Calculated properties

Calculations on Ba$_{4}$Au (space group Pm$\bar{3}$m, no. 221) with r2SCAN+D3(BJ)-ATM yield a ΔH$_{f}$ of -0.32 eV per atom.
Calculations on Cd4HgS3Se2 (space group Imm2) with LDA yield a ΔH$_{f}$ of -0.55 eV per atom.
Calculations on YScC (space group P2/m, no. 10) with PBEsol yield a volume per atom of 19.8 Å3/atom.
With HSE12s, we obtain for AgRuAu$_{2}$ (space group I$\bar{4}$m2, no. 119) (remark: doubtful: the run may have ended in a false, metastable or unconverged electronic or spin state) a min. optical phonon freq. at Γ (imag. as negative) of -46.70 cm-1.